Simulation summary

Task: estimate the r²SCAN result for Ca2Ni3IrSn4 [P-4m2].
Answer: volume 20.0 Å³ per atom

Q: What does r²SCAN give for Ca8MgPt2 [#12]?
A: The volume is 32.1 Å³ per atom.

Q: What does r2SCAN+rVV10 give for BaCaAuBi [#216]?
A: The volume is 31.3 Å³ per atom.

Task: estimate the r²SCAN result for ordered In0.375Ga0.625 [#123].
Answer: volume 21.1 Å³ per atom